Calculated properties

When Ga1 Si1 Sr1 Zn2 [I4mm] is calculated with PET-OMat-S (machine-learned potential), the lowest zone-center optical phonon frequency (negative if imaginary) is 74.15 cm⁻¹.